Computed values

Formula  System  Method  Remark  Adsorption energy before reaction (negative if bound) [eV]  Reaction energy (from the separated reactants to the product) [eV]
Si(001)-(2×1):Cl surface, apart from the reacting sites  reaction SiH2I2(g) → SiH2I* + I* (dissociative adsorption) at the two atoms of one dimer (bare Si and bare Si), 2.36 nm² cell  HSE06-D3(BJ)//r²SCAN+rVV10  not checked against measurements  -1.24  -2.81